CoRuNi2Ge4 (space group Pm), -1.2% uniaxial strain along [010] by PBEsol => distance from cobalt to the furthest atom in its first coordination sphere 2.570 angstrom, ⟨ε⊥⟩ 0.430 %
WCoSi (space group Amm2), under uniaxial strain of -0.8% in the [010] direction by PBE => distance from cobalt to the furthest atom in its first coordination sphere 2.771 angstrom, ⟨ε⊥⟩ 0.188 %
MnCoNi2 (space group Pmmm), under uniaxial strain of +0.75% in the [010] direction by PBE => distance from cobalt to the furthest atom in its first coordination sphere 2.548 angstrom, ⟨ε⊥⟩ -0.297 %
CoAs2 (space group Pnnm), under uniaxial strain of +1% in the [100] direction by PBE => distance from cobalt to the furthest atom in its first coordination sphere 2.378 angstrom, ⟨ε⊥⟩ -0.374 %